Calculated properties

Crystal & Space group & System & Theory & Result \\
\hline
Ga$_{2}$V$_{3}$C & P4$_{1}$32 & Al dopant on a Ga site, 1 out of 8 & SevenNet-0+D3(BJ) (machine-learned potential) & substitution energy -0.14 eV \\
AgPt$_{4}$ & I4/m & (110) facet, film thickness 13.3 Å & DFT (r2SCAN) & mean NN distance 2.691 Å; height difference between the highest and lowest nuclei in the film 12.14 Å; shortest interatomic distance 2.633 Å \\
Sn$_{2}$AgScSe$_{4}$ & P2/m & neutral Sn-on-Sc antisite, 32 atoms/cell & hybrid DFT (HSE06) & calculated width of the largest electronic gap close to E$_{F}$ 0.650 eV; calculated HOMO-LUMO gap 0.000 eV \\
PdCeP & P6$_{3}$/mmc & (11$\bar{2}$0) facet, film thickness 8.3 Å & DFT (PBEsol) & net spin moment 0.32 μ_B/atom \\